Compound; Symmetry; System; Method; Remark; Highest-frequency Γ mode without LO–TO splitting [cm^-1]
TiRu2Al; P4/mmm, #123; [001] axis strained uniaxially by +3%; DFT-LDA; without LO-TO splitting; 343
K5AgS3; P-62m, #189; -; r²SCAN+rVV10; without LO-TO splitting; 260
Zn2STe; P3m1, #156; -2.25% biaxial strain parallel to (11-20); Stillinger-Weber (force field); without LO-TO splitting; 430
NbNi2In; P4/mmm; -; PET-OMat-S (machine-learned potential); without LO-TO splitting; 230
GaAlAsSb; P3m1, #156; -; PBE+D3; without LO-TO splitting; 324
Ca2ZrSnO6; P4/mmm, #123; -; SevenNet-0 (machine-learned potential); without LO-TO splitting; 796
Cd2BeS3; P3m1; -; GGA-PBEsol; without LO-TO splitting; 597
Ga3AlAs3Sb; Pm, #6; -; PET-OMat-S (machine-learned potential); without LO-TO splitting; 340
cubic LaAlO3; Pm-3m, #221; -2% biaxial strain parallel to (111); r²SCAN; without LO-TO splitting; 718
Cd2AsCl; P3m1, #156; -; PBEsol+D3(BJ); without LO-TO splitting; 221
hexagonal TaB2; -; -; PET-OMat-S (machine-learned potential); without LO-TO splitting; 775
BiFe2AlO6; R3, #146; -; MACE-MPA-0 (machine-learned potential); without LO-TO splitting; 579